PBE0-D3(BJ)/SMD//B3LYP-D4 with no outer waters run on aqueous conversion of [V(NH3)(H2O)5]³⁺ (octahedral, triplet) to [V(NH3)(H2O)6]³⁺ (capped octahedral, triplet), balancing H2O in the liquid state (remark: not checked against measurements) finished: ΔG⦵ at 25 °C = 37.0 kJ mol⁻¹
PBE0-D3(BJ)/SMD//B3LYP-D4 with no outer waters run on aqueous conversion of [Co(C6H4O2)(H2O)4] (octahedral, quartet, ligand bound by 2 phenolic O) to [Co(C6H4O2)(H2O)3] (trigonal bipyramidal, quartet, ligand bound by 2 phenolic O), balanced by liquid water; ligand, in any protonation state: catecholate (remark: not checked against measurements) finished: ΔG⦵ at 25 °C = -4.9 kJ mol⁻¹
ωB97M-V/SMD//B3LYP-D4 with 12 explicit outer waters and a learned potential's vibrations run on the aqueous conversion of [Cu(NO3)2(H2O)2]⁻ (tetrahedral, singlet, ligand bound by 2 O) to [Cu(NO3)2(H2O)]⁻ (trigonal planar, singlet, ligand bound by 2 O), balanced by liquid water; ligand, in any protonation state: nitrate (remark: not checked against measurements; unsure by about 10 kJ/mol) finished: ΔG⦵ at 25 °C = 8.0 kJ mol⁻¹
ωB97M-V/SMD//B3LYP-D4 with no outer waters run on aqueous conversion of [TiO(C4H6O6)(H2O)4]²⁺ (distorted octahedral, singlet, ligand bound by 1 carboxyl O, protonated at alcohol O ×2 and carboxyl O ×2) to [Ti(C4H5O6)(OH)(H2O)3]²⁺ (octahedral, singlet, ligand bound by 1 alcohol O and 1 carboxyl O, protonated at alcohol O and carboxyl O ×2), balanced by liquid water; ligand, in any protonation state: L-tartrate (remark: not checked against measurements) finished: ΔG⦵ at 25 °C = -10.4 kJ mol⁻¹
PBE0-D3(BJ)/SMD//B3LYP-D4 with no outer waters run on aqueous conversion of [ZrCl3(OH)(H2O)2] (distorted octahedral, singlet) to [ZrCl3(OH)(H2O)3] (capped trigonal prismatic, singlet), balancing H2O in the liquid state (remark: not checked against measurements) finished: ΔG⦵ at 25 °C = 26.5 kJ mol⁻¹
ωB97M-V/SMD//B3LYP-D4 with no outer waters run on aqueous conversion of [Cd(SO4)(H2O)5] (octahedral, singlet, ligand bound by 1 sulfuryl O) to [Cd(SO4)(H2O)4] (trigonal bipyramidal, singlet, ligand bound by 1 sulfuryl O), balanced by liquid water; ligand, in any protonation state: sulfate (remark: not checked against measurements) finished: ΔG⦵ at 25 °C = 14.3 kJ mol⁻¹
ωB97M-V/SMD//B3LYP-D4 with 12 explicit outer waters and a learned potential's vibrations run on aqueous conversion of [Pb(C2H3O2)(H2O)3]⁺ (square pyramidal, singlet, ligand bound by 2 carboxyl O) to [Pb(C2H3O2)(H2O)4]⁺ (square pyramidal, singlet, ligand bound by 1 carboxyl O), balanced by liquid water; ligand, in any protonation state: acetate (remark: not checked against measurements; unsure by about 10 kJ/mol) finished: ΔG⦵ at 25 °C = 16.0 kJ mol⁻¹
ωB97M-V/SMD//B3LYP-D4 with no outer waters run on aqueous conversion of [Fe(C2H3O3)(H2O)4]²⁺ (octahedral, sextet, ligand bound by 1 alcohol O and 1 carboxyl O, protonated at carboxyl O) to [Fe(C2H3O3)(H2O)4]²⁺ (octahedral, sextet, ligand bound by 1 alcohol OH and 1 carboxyl O, protonated at coordinated alcohol O), ligand, in any protonation state: glycolate (remark: not checked against measurements) finished: ΔG⦵ at 25 °C = 4.1 kJ mol⁻¹
ωB97M-V/SMD//B3LYP-D4 with 12 explicit outer waters and a learned potential's vibrations run on aqueous conversion of [Ti(C6H5O2)(OH)(H2O)4]²⁺ (octahedral, singlet, ligand bound by 1 phenolic O, protonated at phenolic O) to [TiO(C6H6O2)(H2O)4]²⁺ (octahedral, singlet, ligand bound by 1 phenolic OH, protonated at coordinated phenolic O and phenolic O), balanced by liquid water; ligand, in any protonation state: catecholate (remark: not checked against measurements; unsure by about 10 kJ/mol) finished: ΔG⦵ at 25 °C = 25.0 kJ mol⁻¹
ωB97M-V/SMD//B3LYP-D4 with no outer waters run on aqueous conversion of [TiOF(H2O)4]⁺ (distorted octahedral, singlet) to [TiF(OH)2(H2O)3]⁺ (octahedral, singlet), balancing H2O in the liquid state (remark: not checked against measurements) finished: ΔG⦵ at 25 °C = -5.0 kJ mol⁻¹
ωB97M-V/SMD//B3LYP-D4 with 12 explicit outer waters and a learned potential's vibrations run on aqueous conversion of [SnF2(OH)]⁻ (trigonal pyramidal, singlet) to [SnF2(OH)(H2O)]⁻ (seesaw, singlet), balancing H2O in the liquid state (remark: not checked against measurements; unsure by about 10 kJ/mol) finished: ΔG⦵ at 25 °C = 16.0 kJ mol⁻¹
LC-ωPBE-D3(BJ)/SMD//B3LYP-D4 with no outer waters run on aqueous conversion of [HfF(OH)(H2O)5]²⁺ (distorted pentagonal bipyramidal, singlet) to [HfF(OH)(H2O)4]²⁺ (octahedral, singlet), balancing H2O in the liquid state (remark: not checked against measurements) finished: ΔG⦵ at 25 °C = 7.4 kJ mol⁻¹